Calculated properties

Compound & Symmetry & Theory & Result \\
\hline
Gd2Ni2In & Cmmm & r²SCAN & electronic DOS at the Fermi energy 0.60 per eV per atom \\
Ti-Ta-Rh compound TiTaRh2 & #123 & r²SCAN & imaginary part of the interband dielectric function at 3 eV 21; imaginary part of the interband dielectric function at 5 eV 16 \\
K2N3 (potassium nitride) & #43 & r2SCAN+rVV10 & imaginary part of the interband dielectric function at 0.5 eV 0.00; imaginary part of the interband dielectric function at 0.75 eV 0.05; imaginary part of the interband dielectric function at 1 eV 0.10; imaginary part of the interband dielectric function at 1.25 eV 0.19; imaginary part of the interband dielectric function at 1.5 eV 0.56; imaginary part of the interband dielectric function at 2 eV 2.6 \\
VFe5Al2 & I4/mmm & r²SCAN & modulus of the aluminum nuclear quadrupole coupling e²Qq/h 4.50 MHz; highest-frequency Al NQR line 1.35 MHz \\